DFT results

Compound & Case & Theory & Remark & Barrier to permeation (highest point of the easiest path through the glass, relative to the free gas, median over 5 cells) [eV] & Barrier to diffusion (highest point of the easiest path through the glass, relative to the lowest site, median over 5 cells) [eV] \\
\hline
silicon-rich hydrogenated amorphous silicon nitride (SiN:H) with 13% H (modelled as Si52N56H16) & one He atom & PBE0-D3(BJ) on r²SCAN+rVV10 geometries & not checked against measurements; the glass is a bond-switching model & 1.20 & 1.17 \\